First-principles data

Crystal, Space group, System, Method, Remark, Result
trigonal NiCu3Ag2, P-3m1, +1% axial strain in the [0001] direction, DFT-HSE06, -, lowest optical phonon at the zone centre (negative if imaginary) 42.59 cm⁻¹
L12 Fe3Ge, -, -, DFT-PBEsol, -, lowest optical phonon at the zone centre (negative if imaginary) 172.1 cm⁻¹
tetragonal Li2CdI4, P-42m, ε_biax = +2.4% in the (001) plane, DFT (LDA), -, lowest optical phonon at the zone centre (negative if imaginary) 38.36 cm⁻¹; mean electronic relative permittivity 4.103; long-wavelength refractive index (mean over directions) 2.026; birefringence (extraordinary less ordinary index) -0.020
Ba4As2HBr, R-3m, "+3% biaxial strain in the (0001) plane, other dimensions held", DFT-HSE06, -, lowest optical phonon at the zone centre (negative if imaginary) 24.79 cm⁻¹
tetragonal BaAuZn3, I4mm, -, DFT-PBEsol, -, lowest optical phonon at the zone centre (negative if imaginary) 58.61 cm⁻¹
rhombohedral ordered AlP0.4As0.2Sb0.4, R3m, -, PET-OMat-S (machine-learned potential), -, lowest optical phonon at the zone centre (negative if imaginary) 39.68 cm⁻¹
monoclinic Cu2CdSiSe3Te, Cm, -, DFT-PBEsol, -, lowest optical phonon at the zone centre (negative if imaginary) 42.42 cm⁻¹
trigonal PtAl5, P-3m1, -, DFT-HSE06, -, lowest optical phonon at the zone centre (negative if imaginary) 74.97 cm⁻¹
rhombohedral LaBiRuAlO6, R3, 6 GPa, SevenNet-0 (machine-learned potential), -, lowest optical phonon at the zone centre (negative if imaginary) 103.3 cm⁻¹
cubic ZrZnGa, F-43m, -, vdW-DF-cx, -, lowest optical phonon at the zone centre (negative if imaginary) 183.4 cm⁻¹
hexagonal Ta2CSb, P63/mmc, -, SevenNet-0 (machine-learned potential), -, lowest optical phonon at the zone centre (negative if imaginary) 29.79 cm⁻¹
Cd4Zn3S7, R3m, -, PET-OMat-S (machine-learned potential), -, lowest optical phonon at the zone centre (negative if imaginary) 26.73 cm⁻¹; mean lattice thermal conductivity at 300 K 6.686 W/(m K); lattice thermal conductivity across the c axis at 300 K 6.741 W/(m K); lattice thermal conductivity along the c axis at 300 K 6.576 W/(m K); mean lattice thermal conductivity at 300 K with a single isotope of each element 6.898 W/(m K)
trigonal HfZrSnTe6, P312, -, HSE06+D3(BJ), -, lowest optical phonon at the zone centre (negative if imaginary) 34.29 cm⁻¹
B2 RhAl, Pm-3m, +2% biaxial strain in the (111) plane, DFT-HSE06, -, lowest optical phonon at the zone centre (negative if imaginary) 250.2 cm⁻¹
rhombohedral MoNi3, R-3m, -, DFT-PBEsol, -, lowest optical phonon at the zone centre (negative if imaginary) 100.4 cm⁻¹
Sn4CO, P2/m, -, DFT-HSE06, -, lowest optical phonon at the zone centre (negative if imaginary) -193.0 cm⁻¹
tetragonal BaSnN2, P4/nmm, -, SevenNet-0 (machine-learned potential), -, lowest optical phonon at the zone centre (negative if imaginary) 67.85 cm⁻¹
CdInGaSe2Te2, C2, at 1 GPa, DFT-r2SCAN, -, lowest optical phonon at the zone centre (negative if imaginary) 49.16 cm⁻¹; mean electronic relative permittivity 7.503; long-wavelength refractive index (mean over directions) 2.739
trigonal TiPtS3Te, P3m1, in the ZrPtS3Te lattice, rVV10, doubtful, lowest optical phonon at the zone centre (negative if imaginary) -91.46 cm⁻¹
trigonal Ga3Al3P2Sb4, P3m1, -, DFT-PBEsol, -, lowest optical phonon at the zone centre (negative if imaginary) 31.87 cm⁻¹
orthorhombic Y5AlN6, Cmmm, in the Sc5AlN6 lattice, DFT-r2SCAN, -, lowest optical phonon at the zone centre (negative if imaginary) -295.8 cm⁻¹
tetragonal AgCd2GaTe4, I-42m, ε_biax = +1% in the (001) plane, DFT-HSE06, -, lowest optical phonon at the zone centre (negative if imaginary) 35.42 cm⁻¹
tetragonal CaAu3Si, I4mm, -, DFT-PBEsol, -, lowest optical phonon at the zone centre (negative if imaginary) 53.30 cm⁻¹; resistivity from phonons at 300 K (in the basal plane) 21.32 μΩ cm; resistivity from phonons at 300 K (along c) 19.99 μΩ cm; electron-phonon coupling constant λ 0.581; electrons' mean free path at 300 K 6.343 nm
trigonal LaAgCdAs2, P3m1, -, DFT-PBEsol, -, lowest optical phonon at the zone centre (negative if imaginary) 58.82 cm⁻¹; mean lattice thermal conductivity at 300 K 2.336 W/(m K); lattice thermal conductivity across the c axis at 300 K 2.864 W/(m K); lattice thermal conductivity along the c axis at 300 K 1.279 W/(m K); mean lattice thermal conductivity at 300 K with a single isotope of each element 2.343 W/(m K)